Calculated properties

r2SCAN+rVV10 predicts that the etch step (*Si)SiBr3 + HF(g) + H2O(g) → *SiH + H2O(g) + SiBr3F(g) (HF breaking the last Si-Si back bond, with H2O as the proton's relay) on Si(111):H with one H per top Si (1.15 nm² surface cell) (remark: the saddle covers only a later part of the step) has a silicon-fluorine distance in the transition-state geometry, for the bond that forms of 1.62 Å, an oxygen-hydrogen distance in the transition-state geometry, for the bond that forms of 1.00 Å, a silicon-hydrogen distance in the transition-state geometry, for the bond that forms of 2.16 Å, a F-H separation at the saddle point (bond broken in the reaction) of 2.53 Å, an O-H separation at the saddle point (bond broken in the reaction) of 1.07 Å and a Si···Si separation in the transition state, a bond that is broken of 3.19 Å.
r2SCAN+rVV10 gives the etch step (*O)3Si(OH) + HF(g) + H2O(g) → (*O)2SiF(OH) + *OH + H2O(g) (HF breaking the Si-O back bond, with H2O as the proton's relay) on OH-covered amorphous SiO2 (4.1 nm⁻²) (initial d(Si–O) = 1.59, 1.61, 1.64, 1.65 Å at one Si site, 1.45 nm² supercell) (remark: one patch of a glass that a learned potential made; one site of one small amorphous model; the surface is metastable, as it has a lower form) a silicon-fluorine distance in the transition-state geometry, for the bond that forms of 1.75 Å, a O-H distance at the transition state (a bond that the reaction forms, shorter of two) of 1.02 Å, a O-H distance at the transition state (a bond that the reaction forms, longer of two) of 1.42 Å, a F-H separation at the saddle point (bond broken in the reaction) of 1.51 Å, an O-H separation at the saddle point (bond broken in the reaction) of 1.07 Å and a Si-O separation at the saddle point (bond broken in the reaction) of 1.76 Å.